| Formula | Space group | Functional | Remark | Energy of mixing from VB2 and CrB2 in the P6/mmm structure [meV/atom] |
|---|---|---|---|---|
| orthorhombic B4 Cr1 V1 | Immm | optB86b-vdW | doubtful: it includes the strain energy of another functional's geometry | -5.335 |